When TiHN on N/Ti-terminated TiN(100) is calculated with rev-vdW-DF2 (remark: this method missed its lab check), the formation energy w.r.t. Ti(s) + NH₃(g) + H₂(g) is 0.25 eV.
When interstitial H near the interface of amorphous Al2O3 on amorphous In3GaZn2O8 (2.1 Å into the amorphous In3GaZn2O8 from interface 1, bonded to 1 O at charge +1, bonded to 1 In + 1 Zn at charge -1, Fermi level at the VBM of amorphous In3GaZn2O8, against H2 molecules) is calculated with HISS (remark: one site in one model; not checked against measurements), the formation energy for a defect charge of -1 is 3.98 eV.
We ran optB88-vdW//rev-vdW-DF2 on CH₂C(N)NH on Ni/Si-terminated NiSi(111) (remark: the same calculation in rev-vdW-DF2 missed its lab check) and found that its formation energy taking CH₄(g), NH₃(g) and H₂(g) as reference states is 1.34 eV.
When Pt(MeCp) adsorbed on Si-terminated PtSi(011) (axes b < a < c) is calculated with optB88-vdW//rev-vdW-DF2 (remark: the same calculation in rev-vdW-DF2 missed its lab check), the formation energy w.r.t. Pt(s) + CH₄(g) + H₂(g) is 5.26 eV.
We ran DD-PBE0 on Cl interstitial in an amorphous In-Zn mixed oxide (In:Zn = 1:1 by moles of metal) (at a site where it rests at charge -1 as a chloride ion, with Cl bonded to Zn at 2.51 Å, In at 2.58 Å, Zn at 2.70 Å, In at 2.80 Å, In at 2.89 Å, Fermi level at the conduction band minimum, against ½Cl2) (remark: a learned potential made the glass; not checked against measurements; one site in one model) and found that its energy of formation for charge state -1 is -0.90 eV.
When CH₃C(O)CC(CH₃)O adsorbed on the Ir (111) facet is calculated with optB88-vdW//rev-vdW-DF2 (remark: the same calculation in rev-vdW-DF2 missed its lab check), the formation energy taking CH₄(g), H₂O(g) and H₂(g) as reference states is 4.21 eV.
When N on O's site in amorphous In-Ga-Zn oxide (In:Ga:Zn = 1:4:1) (at an O site originally bonded to Ga at 1.85 Å, Ga at 1.90 Å, Ga at 2.13 Å, Zn at 2.20 Å, Fermi level at the conduction band minimum, against ½N2 and ½O2) is calculated with HSE06 (relaxed in HSE06) (remark: a learned potential made the glass; not checked against measurements, and a related check on crystals missed; one site in one model), the energy of formation for charge state 0 is 4.72 eV and the energy of formation for charge state -1 is 3.57 eV.
When O-site N in amorphous In-Ga mixed oxide ([In]:[Ga] = 1:2) (at an O site originally bonded to Ga at 1.83 Å, In at 2.06 Å, In at 2.15 Å, Fermi level at the conduction band minimum, against ½N2 and ½O2) is calculated with DD-PBE0 (remark: a learned potential made the glass; not checked against measurements, and a related check on crystals missed; one site in one model), the energy of formation for charge state +1 is 5.35 eV and the energy of formation for charge state -1 is 2.58 eV.
When Al(dmap) adsorbed on Al-terminated θ-CuAl2(001) (dmap: 1-dimethylamino-2-propoxide) is calculated with rev-vdW-DF2 (remark: this method missed its lab check), the formation energy relative to Al(s), CH₄(g), H₂O(g), NH₃(g) and H₂(g) is 2.37 eV.
When Rh(C2H5)(PF3)2 adsorbed on Al/Rh-terminated RhAl(110) is calculated with optB88-vdW//rev-vdW-DF2 (remark: the same calculation in rev-vdW-DF2 missed its lab check), the formation energy relative to Rh(s), CH₄(g), HF(g), PH₃(g) and H₂(g) is -4.05 eV.
We ran r2SCAN+rVV10//rev-vdW-DF2 on CH₃C(C)C(CH₂)O adsorbed on the Ru (0001) facet (remark: the same calculation in rev-vdW-DF2 missed its lab check) and found that its formation energy taking CH₄(g), H₂O(g) and H₂(g) as reference states is 4.22 eV.
When an O vacancy close to the interface between SiO₂ and 4H-SiC(11-20) (3.9 Å into the amorphous SiO2 from interface 1, at a site bonded to 2 Si, Fermi level at the VBM of 4H-SiC, against O2 molecules) is calculated with HSE06 (remark: one site in one model; not converged with the cell's size; not checked against measurements), the formation energy for a defect charge of +2 is 6.31 eV.
When one F atom replacing one O atom in a-InGaZnO₄ at a reduced density of 5.53 g/cm³ (at an O site originally bonded to Ga at 1.85 Å, Zn at 1.87 Å, Zn at 1.97 Å, Fermi level at the conduction band minimum, against ½F2 and ½O2) is calculated with HSE06 (relaxed in HSE06) (remark: a learned potential made the glass; not checked against measurements; one site in one model; the glass itself moved as HSE06 relaxed it), the energy of formation for charge state +1 is -1.33 eV.
When AlCp adsorbed on Al-terminated RuAl(100) is calculated with optB88-vdW//rev-vdW-DF2 (remark: the same calculation in rev-vdW-DF2 missed its lab check), the formation energy (against AlCp(g)) is -0.91 eV and the formation energy w.r.t. Al(s) + CH₄(g) + H₂(g) is 5.68 eV.
We ran HISS on an N vacancy near the interface of Si3N4 on the polar faces of Al0.25Ga0.75N (1.4 Å into the amorphous Si3N4 from interface 2, the N face, (000-1), of Al0.25Ga0.75N against Si3N4, at a site bonded to 3 Si, Fermi level at the VBM of Al0.25Ga0.75N, against N2 molecules) (remark: one site in one model; not checked against measurements) and found that its formation energy for a defect charge of +1 is -0.28 eV and its formation energy for a defect charge of 0 is 3.63 eV.
We ran HSE06 (relaxed in HSE06) on interstitial H in amorphous In-Ga-Zn-O with an In:Ga:Zn atomic ratio of 2:3:1 (mean over sites, Fermi level at the conduction band minimum, against ½H2) (remark: a learned potential made the glass; not checked against measurements; some of its traps are shallow in r2SCAN, and may ionise in a larger cell) and found that its energy of formation for charge state -1 is 0.56 eV.
We ran optB88-vdW//rev-vdW-DF2 on SiN adsorbed on Si-terminated NiSi2(111) (remark: the same calculation in rev-vdW-DF2 missed its lab check) and found that its formation energy taking NH₃(g), SiH₄(g) and H₂(g) as reference states is 0.49 eV.
When CCCCC adsorbed on Al-terminated Al3Ta(110) is calculated with RPBE//rev-vdW-DF2 (remark: the same calculation in rev-vdW-DF2 missed its lab check), the formation energy ΔEf with respect to gaseous CH₄ and H₂ is 10.82 eV.
We ran HSE06 (relaxed in HSE06) on self-trapped holes (a peroxide at charge +2) in amorphous Ga-Zn oxide (Ga:Zn = 1:1) (on atoms within a few Å of an O site at the top of the valence band, originally bonded to Zn at 1.84 Å, Zn at 1.85 Å, Zn at 1.94 Å, Fermi level at the conduction band minimum, against the perfect film) (remark: a learned potential made the glass; not checked against measurements, and a related check on crystals missed; one site in one model) and found that its energy of formation for charge state +2 is 4.90 eV.
We ran r2SCAN+rVV10//rev-vdW-DF2 on Mo(CH₃)Cl₃ adsorbed on the Mo (110) facet (remark: the same calculation in rev-vdW-DF2 missed its lab check; a bond is so stretched that an adsorbate may be little more than its pieces) and found that its energy of formation from Mo(s), CH₄(g), HCl(g) and H₂(g) is -4.65 eV.
When H_O in a-InGaO (In:Ga = 1:5) (mean over sites, Fermi level at the conduction band minimum, against ½O2 and ½H2) is calculated with DD-PBE0 (remark: a learned potential made the glass; not checked against measurements), the energy of formation for charge state +1 is 4.35 eV.
We ran HISS on oxygen vacancy (V_O) in the vicinity of the SiO₂/Si(110) interface (2.6 Å into the amorphous SiO2 from interface 2, at a site bonded to 2 Si, Fermi level at the VBM of Si, against O2 molecules) (remark: one site in one model; not checked against measurements) and found that its formation energy for a defect charge of 0 is 5.42 eV.
We ran HSE06 on the +2 charge state of the peroxide created when holes self-trap in amorphous 5:1:6 In-Ga-Zn oxide (on atoms within a few Å of an O site at the top of the valence band, originally bonded to Zn at 1.99 Å, Zn at 2.01 Å, In at 2.10 Å, Zn at 2.17 Å, Fermi level at the conduction band minimum, against the perfect film) (remark: a learned potential made the glass; not checked against measurements, and a related check on crystals missed; one site in one model) and found that its energy of formation for charge state +2 is 3.26 eV.
When a substitutional fluorine impurity (F_O) in amorphous In-Ga-Zn-O of composition In:Ga:Zn = 1:1:2 (at an O site originally bonded to In at 2.04 Å, Zn at 2.07 Å, Zn at 2.10 Å, In at 2.17 Å, Fermi level at the conduction band minimum, against ½F2 and ½O2) is calculated with DD-PBE0 (remark: a learned potential made the glass; not checked against measurements; one site in one model), the energy of formation for charge state +1 is -0.44 eV and the energy of formation for charge state -1 is -0.98 eV.
When HfCpN adsorbed on Hf/N-terminated HfN(100) is calculated with rev-vdW-DF2 (remark: this method missed its lab check; the program warned about an electronic state), the energy of formation from Hf(s), CH₄(g), NH₃(g) and H₂(g) is 3.93 eV.
When O-site N in amorphous In-Zn mixed oxide ([In]:[Zn] = 2:1) (at an O site originally bonded to In at 2.05 Å, In at 2.11 Å, In at 2.13 Å, Fermi level at the conduction band minimum, against ½N2 and ½O2) is calculated with HISS (remark: a learned potential made the glass; not checked against measurements, and a related check on crystals missed; one site in one model), the energy of formation for charge state +1 is 5.92 eV and the energy of formation for charge state -1 is 3.95 eV.
We ran HSE06 on a substitutional nitrogen impurity (N_O) in amorphous In-Ga-Zn-O of composition In:Ga:Zn = 5:1:3 (at an O site originally bonded to Zn at 1.90 Å, Zn at 2.10 Å, In at 2.11 Å, In at 2.15 Å, Fermi level at the conduction band minimum, against ½N2 and ½O2) (remark: a learned potential made the glass; not checked against measurements, and a related check on crystals missed; one site in one model) and found that its energy of formation for charge state +1 is 5.26 eV and its energy of formation for charge state -1 is 4.09 eV.
When atomic H adsorbed on Si-terminated C54-TiSi2(111) precovered with 18.4 Si per nm² (1.36 nm² cell) is calculated with optB88-vdW//rev-vdW-DF2 (remark: the same calculation in rev-vdW-DF2 missed its lab check on clean surfaces; the surface itself rearranges; the layer rearranges into a lower form than its reference; an adsorbed state may be short-lived; the layer is metastable), the H₂(g)-referenced formation energy is -1.19 eV and the ΔE_ads relative to the clean surface (positive = weaker adsorption) is -0.94 eV.
When a substitutional chlorine impurity (Cl_O) in amorphous In-Ga-Zn-O of composition In:Ga:Zn = 1:2:1 (at an O site originally bonded to Ga at 1.95 Å, Ga at 1.98 Å, Zn at 2.03 Å, In at 2.16 Å, Fermi level at the conduction band minimum, against ½Cl2 and ½O2) is calculated with r2SCAN (remark: a learned potential made the glass; not checked against measurements; one site in one model; in a larger cell the conduction band may take its electrons), the energy of formation for charge state -1 is 2.82 eV.
When CN on a tetragonal MoSi₂(110) surface terminated by both Mo and Si atoms is calculated with optB88-vdW//rev-vdW-DF2 (remark: the same calculation in rev-vdW-DF2 missed its lab check), the formation energy taking CH₄(g), NH₃(g) and H₂(g) as reference states is 2.15 eV.
When interstitial Cl in amorphous In-Ga-Zn-O with an In:Ga:Zn atomic ratio of 10:1:1 (at a site where it rests at charge -1 as a chloride ion, with Cl bonded to Ga at 2.30 Å, In at 2.79 Å, In at 2.90 Å, In at 2.93 Å, Fermi level at the conduction band minimum, against ½Cl2) is calculated with DD-PBE0 (remark: a learned potential made the glass; not checked against measurements; one site in one model; includes a lasting rearrangement of the glass), the energy of formation for charge state -1 is -0.68 eV.
We ran optB88-vdW//rev-vdW-DF2 on CHCCHCHC on N-terminated ε-TaN(10-11) (remark: the same calculation in rev-vdW-DF2 missed its lab check) and found that its formation energy ΔEf with respect to gaseous CH₄ and H₂ is 4.70 eV.